Calculated properties

According to BEEF-vdW, the (001) surface plane of Fe1 V11 (Immm, orthorhombic) (18.6 Å film) (remark: doubtful: it includes the strain energy of another functional's geometry) has a surface energy γ of 2.69 J m⁻².
At the PET-OMat-S (machine-learned potential) level, the (110) surface plane of Nb1 O4 W1 (I4_1md, tetragonal) (7.3 Å film) shows a surface energy γ of 1.02 J m⁻².
At the MACE-MPA-0 (machine-learned potential) level, the (001) surface plane of H2 Pd1 Rb2 (I4/mmm, tetragonal) (19.0 Å film) shows a surface energy γ of 0.12 J m⁻².
According to PET-OMat-S (machine-learned potential), the (110) surface plane of Mo1 Ti1 V2 (F-43m, cubic) (8.6 Å film) has a surface energy γ of 2.03 J m⁻².
At the SevenNet-l3i5 (machine-learned potential) level, the (10-11) surface of D019 Ti3Sn (P63/mmc) (10.3 Å film) shows a surface energy γ of 1.40 J m⁻².
According to r2SCAN+D3(BJ), the (001) surface of CaScCuSe3 (P21/m) (16.9 Å film) has a surface energy γ of 0.55 J m⁻².
According to DFT-PBEsol, the (100) surface plane of Ca1 Ga3 Rh1 (I4mm, tetragonal) (8.4 Å film) has a surface energy γ of 1.04 J m⁻².
At the DFT-PBEsol level, the (0001) surface plane of Ir3 V1 (P6_3/mmc, hexagonal) (4.3 Å film) shows a surface energy γ of 2.84 J m⁻².
According to r2SCAN+D3(BJ)-ATM, the (010) surface plane of Pd1 V4 (Fmmm, orthorhombic) (8.5 Å film) has a surface energy γ of 2.65 J m⁻².
At the DFT (LDA) level, the (10-10) surface plane of Al3 Ge2 Mg3 Pd1 (P-62m, hexagonal) (5.8 Å film) (remark: doubtful: it includes the strain energy of another functional's geometry) shows a surface energy γ of 1.13 J m⁻².
According to EAM (force field), the (110) surface of TaMo (I4/mmm) (4.8 Å film) has a surface energy γ of 2.50 J m⁻².
At the LAK level, the (010) surface plane of La1 P2 Sb1 (Cm, monoclinic) (7.9 Å film) (remark: doubtful: it includes the strain energy of another functional's geometry) shows a surface energy γ of 0.72 J m⁻².
According to DFT-PBEsol, the (010) surface plane of In2 Sc3 Se6 (C2/m, monoclinic) (11.5 Å film) has a surface energy γ of 0.78 J m⁻².
According to DFT-PBEsol, the (101) surface plane of ordered PbSe0.5Te0.5 (P4/nmm, tetragonal) (8.4 Å film) has a surface energy γ of 0.36 J m⁻².
According to r2SCAN+rVV10, the (010) surface plane of Ca5 Mn1 P4 (Cm, monoclinic) (4.0 Å film) (remark: not the ground state; doubtful: it includes the strain energy of another functional's geometry) has a surface energy γ of 0.82 J m⁻².
At the DFT-r2SCAN level, the (110) surface plane of Al1 Mo1 Ni2 (P4/mmm, tetragonal) (3.8 Å film) shows a surface energy γ of 2.13 J m⁻².
According to DFT-PBEsol, the (100) surface of UMoC2 (Pnma) (11.2 Å film) has a surface energy γ of 3.65 J m⁻².
At the SCAN+rVV10 level, the (010) surface of YbPtGe (Pnma) (4.4 Å film) (remark: doubtful: it includes the strain energy of another functional's geometry) shows a surface energy γ of 1.40 J m⁻².
At the DFT-r2SCAN level, the (11-20) surface plane of As1 Au1 H1 La1 (P3m1, trigonal) (8.7 Å film) (remark: doubtful: it includes the strain energy of another functional's geometry) shows a surface energy γ of 0.73 J m⁻².
According to DFT-r2SCAN, the (0001) surface plane of Ni2 Pd1 (P-3m1, trigonal) (12.4 Å film) has a surface energy γ of 1.21 J m⁻².
At the DFT-PBEsol level, the (010) surface plane of Pt2 Ti1 (Immm, orthorhombic) (5.7 Å film) shows a surface energy γ of 2.76 J m⁻².
At the DFT-PBEsol level, the (11-20) surface of PtNiO2 (R-3m) (4.3 Å film) (remark: not the ground state) shows a surface energy γ of 1.41 J m⁻².
At the DFT-HSE06 level, the (11-20) surface plane of lithium azide (R-3m, rhombohedral) (8.1 Å film) shows a surface energy γ of 0.13 J m⁻².
At the DFT-r2SCAN level, the (101) surface plane of Pd1 Ru4 Si5 (P4/mmm, tetragonal) (11.4 Å film) shows a surface energy γ of 2.20 J m⁻².